1. Si₄CGe₃(0 1 0) in Cm, no. 8, 5.5 Å thick: LDA nearest-neighbor distance averaged over all atoms 2.131 angstrom, extent of the slab's atomic coordinates along the surface normal 4.732 angstrom, smallest interatomic separation 1.780 angstrom
2. MoPt2-type VPt₂(0 0 1), 4.2 Å thick: PBE nearest-neighbor distance averaged over all atoms 2.738 angstrom, extent of the slab's atomic coordinates along the surface normal 2.796 angstrom, smallest interatomic separation 2.738 angstrom